Computed values

## I2LuScSn (P2/m)
r²SCAN results
magnetic moment: 0.0 μB/atom

## Li3RuRh (R3m)
r²SCAN results
remark: the magnetic order is undecided
magnetic moment: 0.1 μB/atom

## F2MnO (Cc)
r2SCAN+U results
magnetic moment: 0.0 μB/atom

## As2PtSr2Zn (Pmmn)
PBE results
magnetic moment: 0.0 μB/atom

## Mn2Ni3P3 (I4/mmm)
r²SCAN results
magnetic moment: 0.0 μB/atom

## FeTe4Zn3 (P-43m)
PBE results
magnetic moment: 0.0 μB/atom

## AgIn2NaS4 (P2/m)
HSE06 results
magnetic moment: 0.0 μB/atom

## ReNi2Ir (I-4m2)
PBE results
magnetic moment: 0.0 μB/atom

## monoclinic Cu2S3Si
r2SCANh results
magnetic moment: 0.0 μB/atom

## LiN2Na (P6_3/mmc)
r²SCAN results
magnetic moment: 0.0 μB/atom

## B2MnW (Pmc2_1)
PBE results
magnetic moment: 0.0 μB/atom

## KGaO2 (Pna21)
PBE results
magnetic moment: 0.0 μB/atom

## Br7FeSe (Pc)
r2SCAN+rVV10 results
magnetic moment: 0.0 μB/atom

## BeMo3 (Cmcm)
r²SCAN results
magnetic moment: 0.0 μB/atom

## F6VZr (R-3)
r2SCAN+rVV10 results
magnetic moment: 0.0 μB/atom

## CuNiO5S (C2/m)
r2SCAN+U results
magnetic moment: 0.0 μB/atom

## AlInO6Si2 (P-1)
r²SCAN results
magnetic moment: 0.0 μB/atom

## CuH6MgNa2 (Fm-3m)
r²SCAN results
magnetic moment: 0.0 μB/atom

## CsAlTi2O6 (P-1)
r2SCAN+rVV10 results
magnetic moment: 0.0 μB/atom

## AgLu5Se8 (P-1)
r2SCAN+rVV10 results
magnetic moment: 0.0 μB/atom

## ZrMnAl (Imma)
r²SCAN results
magnetic moment: 0.8 μB/atom

## Ba2CaMoO6 (I4/m)
PBEsol results
magnetic moment: 0.0 μB/atom

## Li7Si2 (P-3m1)
PBE results
magnetic moment: 0.0 μB/atom

## B2Be2Os (Imm2)
PBE results
magnetic moment: 0.0 μB/atom